Simulation summary

missing O atom with 2 F atoms added, near the boundary of amorphous Al2O3 on amorphous InGaZnO4, z = 0.2 Å into amorphous InGaZnO4, with z = 0 at interface 1 by r2SCAN (remark: one site in one model; shallow levels aren't counted) -> stable charge with the Fermi level at the VBM of amorphous InGaZnO4 1 e, stable charge with the Fermi level at the CBM of amorphous InGaZnO4 0.00 e
V_O defect in the interface region of a-SiO2 on a-InGaZnO4, interface model 2, z = 1.3 Å into amorphous InGaZnO4, with z = 0 at interface 2 by HISS (remark: one site in one model; shallow levels aren't counted; a lower structure may be missing) -> stable charge with the Fermi level at the VBM of amorphous InGaZnO4 2 e, stable charge with the Fermi level at the CBM of amorphous InGaZnO4 0.00 e